First-principles data

## the aqueous cleavage of the Y-O bond of Y(OH)F(H2O)-OY(OH)2(H2O) (a cluster model of Y2O3) by water, 3 further explicit waters, in pure water, hydrolysis
ωB97M-V/C-PCM//B3LYP-D4 results
remark: this method missed its lab check; the metal has fewer neighbors than in many solids, so may react far more easily than its film; the metal may hold too few waters; ωB97M-V's barriers on metals are below measured ones; forms with a further bridge, which can be much lower, were left out
Gibbs energy of activation at 25 °C taken as the largest increase from the reactants or any preceding minimum: 67.3 kJ mol⁻¹
log10 of the reaction rate per bond in 1/s from the Eyring equation for pure water at 25 °C: 1.0

## Si–N bond-breaking reaction of SiF₃-NHSiH₃ (a cluster representing silicon nitride) with HF and HCl in water, 3 further explicit waters, etchant at 1 mol/L, its parts already together, associative path
r2SCAN-D4/SMD//B3LYP-D4 results
remark: this method missed its lab check; ωB97M-V's Si-N barriers are far below those from measured etch rates
Gibbs energy of activation at 25 °C taken as the largest increase from the reactants or any preceding minimum: 58.8 kJ mol⁻¹
decadic logarithm of the Eyring–Polanyi rate per bond in s⁻¹ at 25 °C with the pre-formed etchant complex at 1 mol dm⁻³: 2.5

## the aqueous cleavage of the Ge-N bond of Ge(OH)3-NHGe(OH)3 (a cluster model of the oxidised surface of a nitride of Ge) by HF, 3 further explicit waters, etchant at 1 mol/L, an alternative to the lowest path found, associative path
ωB97M-V/C-PCM//B3LYP-D4 results
remark: this method missed its lab check
Gibbs energy of activation at 25 °C taken as the largest increase from the reactants or any preceding minimum: 43.0 kJ mol⁻¹

## the aqueous cleavage of the Si-O bond of SiF3-OSi(OH)2F (a cluster model of SiO2) by H3PO4, 3 further explicit waters, etchant at 1 mol/L, an alternative to the lowest path found, associative path
r2SCAN-D4/SMD//B3LYP-D4 results
remark: this method missed its lab check
Gibbs energy of activation at 25 °C taken as the largest increase from the reactants or any preceding minimum: 47.0 kJ mol⁻¹

## neutral Si–Ge bond hydrolysis in SiH₂(OH)–Ge(SiH₃)₃ (SiGe cluster model) in water, 3 further explicit waters, in pure water, an alternative to the lowest path found, direct path with no adduct
ωB97M-V/SMD//B3LYP-D4 results
remark: this method missed its lab check; ωB97M-V's barriers for Ge and SiGe are far above those from measured etch rates
Gibbs energy of activation at 25 °C taken as the largest increase from the reactants or any preceding minimum: 63.1 kJ mol⁻¹

## the aqueous cleavage of the Si-H bond of SiH2F-H by OH⁻, 3 further explicit waters, etchant at 1 mol/L, associative path
ωB97M-V/C-PCM//B3LYP-D4 results
remark: this method missed its lab check
Gibbs energy of activation at 25 °C taken as the largest increase from the reactants or any preceding minimum: 57.8 kJ mol⁻¹
base-10 logarithm of the per-bond Eyring rate in s⁻¹ at 25 °C and an etchant concentration of 1 mol L⁻¹: 2.7

## the aqueous cleavage of the Si-Si bond of Si(OSiH3)2(SiH3)-SiH3 (a cluster model of silicon under its native oxide) by F⁻, 3 further explicit waters, etchant at 1 mol/L, associative path
ωB97M-V/SMD//B3LYP-D4 results
remark: this method missed its lab check; rough, as its top isn't a saddle
Gibbs energy of activation at 25 °C taken as the largest increase from the reactants or any preceding minimum: 72.0 kJ mol⁻¹
base-10 logarithm of the per-bond Eyring rate in s⁻¹ at 25 °C and an etchant concentration of 1 mol L⁻¹: 0.2
log_10 of the per-bond second-order Eyring rate constant (M⁻¹ s⁻¹) at 25 °C in the dilute limit: 0.2

## Si–N bond-breaking reaction of water, assisted by H₃PO₄, with the SiF-NH corner unit of a silicon nitride model cage (Si₄(NH)₆, remaining corners bearing H) in aqueous medium, 3 further explicit waters, etchant at 1 mol/L, associative path
PBE0-D3(BJ)/SMD//B3LYP-D4 results
remark: this method missed its lab check; ωB97M-V's Si-N barriers are far below those from measured etch rates
Gibbs energy of activation at 25 °C taken as the largest increase from the reactants or any preceding minimum: 17.0 kJ mol⁻¹
base-10 logarithm of the per-bond Eyring rate in s⁻¹ at 25 °C and an etchant concentration of 1 mol L⁻¹: 9.8

## solution-phase Si-Si bond oxidation of Si(SiH₃)₂(OH)-SiH₃ (Si cluster model, oxidizer: H₂O₂, solvent: water), no further explicit waters, etchant at 1 mol/L, one-step oxidation
DLPNO-CCSD(T)/CBS//B3LYP-D4 plus ωB97M-V/SMD solvation results
remark: this method missed its lab check; a closed shell was kept, though an open one is lower
Gibbs energy of activation at 25 °C taken as the largest increase from the reactants or any preceding minimum: 125.9 kJ mol⁻¹
base-10 logarithm of the per-bond Eyring rate in s⁻¹ at 25 °C and an etchant concentration of 1 mol L⁻¹: -9.3

## Si–N bond cleavage by F⁻ in the silicon nitride cluster model SiF₃-N(SiH₃)₂ in aqueous solution, 3 further explicit waters, etchant at 1 mol/L, associative path
LC-ωPBE-D3(BJ)/SMD//B3LYP-D4 results
remark: this method missed its lab check; ωB97M-V's Si-N barriers are far below those from measured etch rates
Gibbs energy of activation at 25 °C taken as the largest increase from the reactants or any preceding minimum: 54.9 kJ mol⁻¹
base-10 logarithm of the per-bond Eyring rate in s⁻¹ at 25 °C and an etchant concentration of 1 mol L⁻¹: 3.2

## HCl attack on an In(OH)₂(H₂O)-NH₂ cluster representing InN with In–N bond rupture in aqueous medium, 3 further explicit waters, etchant at 1 mol/L, its parts already together, a path on which the metal first binds the new group
r2SCAN-D4/SMD//B3LYP-D4 results
remark: this method missed its lab check; the metal has fewer neighbors than in many solids, so may react far more easily than its film; the metal may hold too few waters; ωB97M-V's barriers on metals are below measured ones
Gibbs energy of activation at 25 °C taken as the largest increase from the reactants or any preceding minimum: 47.4 kJ mol⁻¹
decadic logarithm of the Eyring–Polanyi rate per bond in s⁻¹ at 25 °C with the pre-formed etchant complex at 1 mol dm⁻³: 4.5

## reaction of Si(OH)₂F-NHSiH₃ (SiN cluster model) with liquid water to break the Si-N bond, 3 further explicit waters, in pure water, associative path
LC-ωPBE-D3(BJ)/SMD//B3LYP-D4 results
remark: this method missed its lab check; ωB97M-V's Si-N barriers are far below those from measured etch rates
Gibbs energy of activation at 25 °C taken as the largest increase from the reactants or any preceding minimum: 54.5 kJ mol⁻¹
log10 of the reaction rate per bond in 1/s from the Eyring equation for pure water at 25 °C: 3.2

## splitting of the silicon–hydrogen bond of Si(GeH₃)₂F–H (a cluster mimicking SiGe) by solvent water, 3 further explicit waters, in pure water, associative path
ωB97M-V/C-PCM//B3LYP-D4 results
remark: this method missed its lab check
Gibbs energy of activation at 25 °C taken as the largest increase from the reactants or any preceding minimum: 84.2 kJ mol⁻¹
log10 of the reaction rate per bond in 1/s from the Eyring equation for pure water at 25 °C: -2.0

## silicon–fluorine bond cleavage in SiF₃-F by NH₃ under aqueous conditions, 3 further explicit waters, etchant at 1 mol/L, an alternative to the lowest path found, associative path
LC-ωPBE-D3(BJ)/SMD//B3LYP-D4 results
remark: this method missed its lab check; rough, as a constrained structure stands in for a saddle
Gibbs energy of activation at 25 °C taken as the largest increase from the reactants or any preceding minimum: 76.3 kJ mol⁻¹

## breaking of the Y-O bond by aqueous F⁻ in yttrium silicate modeled as the cluster Y(OH)₂(H₂O)-OSi(OH)₃, 3 further explicit waters, etchant at 1 mol/L, an alternative to the lowest path found, a path on which the metal first binds the new group
ωB97M-V/C-PCM//B3LYP-D4 results
remark: this method missed its lab check; the metal has fewer neighbors than in many solids, so may react far more easily than its film; the metal may hold too few waters; ωB97M-V's barriers on metals are below measured ones; forms with a further bridge, which can be much lower, were left out
Gibbs energy of activation at 25 °C taken as the largest increase from the reactants or any preceding minimum: 62.2 kJ mol⁻¹

## aqueous cleavage of the B-N bond of B(OH)2-NHBH2 (a cluster model of boron nitride) by HF with H3O⁺, 3 further explicit waters, etchant at 1 mol/L, its parts already together, an alternative to the lowest path found, associative path
ωB97M-V/C-PCM//B3LYP-D4 results
remark: this method missed its lab check
Gibbs energy of activation at 25 °C taken as the largest increase from the reactants or any preceding minimum: 70.2 kJ mol⁻¹